Calculated properties

When copper zinc aluminum selenide (CuZn2AlSe4) in I-4 is calculated with HSE06 hybrid DFT, the computed min. direct gap is 2.25 eV.
We ran r2SCAN meta-GGA on LiCuFe2TeS3 in P2221 and found that its net magnetization is 0.00 μB per atom.